Calculated properties

We ran AM05 on a neutral missing copper atom in orthorhombic CuLa2O4 (Cmce, orthorhombic) (28-atom host supercell) (remark: doubtful) and found that its density of electronic states g(E) within roughly 0.4 eV on either side of the Fermi level is 0.181 states/eV per atom.